Computed values

SrLa2SnO6 [P2_1/c, monoclinic], Al-on-Sn substitution, substitution level 1/4 by DFT (r2SCAN) → calculated max. energy gap near EF 2.526 eV, calculated ε(lowest unoccupied) − ε(highest occupied) 0.000 eV